Calculated properties

When the band of the scissor of NH2 bonded to two Si (one mode per cell) at the reacting site after the step N-MoF5* + NH3 → N-MoF4(NH2)* + HF (earlier: MoF6 binds at N-H and loses F as HF; one surface proton had also moved) on (0001) face of beta-Si3N4 carrying 6.0 NH2 sites and 6.0 NH sites per nm² (1.5 nm² surface cell) is calculated with rev-vdW-DF2 (remark: such values missed their lab check in r2SCAN+rVV10; the product may have lower forms), the harm. freq. is 1535 cm⁻¹.
When interstitial C in beta-Ga2O3 in C2/m (charge +2, C1 symmetry, local vibrational mode: the 2nd highest of 3, mainly a stretch of O-C) is calculated with HSE06 at r2SCAN's lattice (remark: its lab check passed, but had no case like this), the harm. freq. is 1361 cm⁻¹.
We ran HSE06 at r2SCAN's lattice on interstitial nitrogen complexed with interstitial nitrogen in monoclinic HfO2 in P21/c, monoclinic (charge -1, Ci symmetry, local vibrational mode: the only one, mainly a stretch of N-N) (remark: its lab check passed, but had no case like this) and found that its harm. freq. is 2138 cm⁻¹.
We ran r2SCAN+rVV10 on the band of the skeletal bend at CH bonded to two C (mixed with the skeletal bend at C bonded to three C; one mode per cell) at the reacting site after the step O-H* + Hf(MeCp)2Me(OMe) → O-Hf(MeCp)2(OMe)* + CH4 on hydroxylated α-Al2O3(0001), with 15.3 bridging OH per nm² (1.4 nm² cell) (remark: such values missed their lab check in r2SCAN+rVV10; the product may have lower forms) and found that its harm. freq. is 604 cm⁻¹ and its harmonic vibrational frequency upon H-to-D isotopic substitution is 504 cm⁻¹.
When N on Si's site next to interstitial O in diamond cubic Si in Fd-3m (charge -1, C1 symmetry, local vibrational mode: the 2nd highest of 4) is calculated with HSE06 at r2SCAN's lattice, the vibrational wavenumber in the harmonic approximation using a cell with 64 sites and a single k point is 775 cm⁻¹.
We ran r2SCAN on substitutional beryllium on the silicon site complexed with interstitial hydrogen in 4H-CSi (4H polytype, charge -1, nearly C3v symmetry, local vibrational mode: the highest of 4, mainly a stretch of C-H) (remark: rough, as the stretch pulls hard on its neighbours) and found that its harm. freq. is 3325 cm⁻¹, its harmonic vibrational frequency of the deuterated defect (H → D) is 2420 cm⁻¹ and its wavenumber ν̃ in the harmonic approximation (C-13 rather than C-12 at a site 1.07 Å away from the defect's H) is 3317 cm⁻¹.
We ran r2SCAN+rVV10 on a gain peak (mostly the O-H stretch of weakly hydrogen-bonded OH bonded to Si) in the infrared difference spectrum (after less before, reacting groups only, field normal to the surface, 20 cm-1 line width) of the step O-H* + SiMe2(NMe2)2 → O-SiMe(NMe2)2* + CH4 on α-cristobalite SiO2(101) slab bearing 4.9 single silanols (≡Si-OH) per square nanometer of surface (1.6 nm² surface cell) (remark: such values missed their lab check in r2SCAN+rVV10; the product may have lower forms) and found that its harm. freq. is 3733 cm⁻¹.
We ran PBEsol on the band of the bend of OH bonded to three In (the higher in wavenumber of 2 such; one mode per cell) at the reacting site before the step O-H* + MoO2Cl2 → O-MoO2Cl* + HCl on hydroxylated (111) surface of bixbyite In2O3 with a bridging OH density of 3.4 nm⁻² (1.8 nm² surface cell) (remark: such values missed their lab check in r2SCAN+rVV10) and found that its harm. freq. is 635 cm⁻¹.